Simulation summary

With ωB97M-V/SMD//B3LYP-D4, we obtain for neutral aqueous hydrolysis of Ga(OH)2(H2O)–PH2 (a cluster mimicking GaP) at the Ga–P bond (+6 explicit H2O, pure H2O, hydrolysis) (remark: this method missed its lab check; includes the metal's uptake of water; the metal may hold too few waters) an electronic energy of the intermediate relative to the separated reactants (with the bond whole and no new group other than water on the metal) of -60.2 kJ/mol and an electronic energy change from the isolated reactants to transition state 2 (Ga-P bond dissociation) of -61.5 kJ mol⁻¹.

Calculations on the aqueous cleavage of the In-Sb bond of InCl2(H2O)-SbH2 (a cluster model of InSb) by OH⁻ (3 further explicit waters, etchant at 1 mol/L, hydrolysis) with ωB97M-V/SMD//B3LYP-D4 (remark: this method missed its lab check; includes the metal's uptake of water; the metal may hold too few waters) yield an electronic energy of the intermediate relative to the separated reactants (with the bond broken and no new group other than water on the metal) of -12.9 kJ/mol.